DFT results

We ran HSE06@PBE on Se1 Sn1 Sr3 (P3m1) and found that its theoretical VBM–CBM gap is 0.72 eV. We ran LDA on LiLa4AgO8 (Cmmm) and found that its hole eff. mass (directional harmonic avg.) is 1.310 m₀.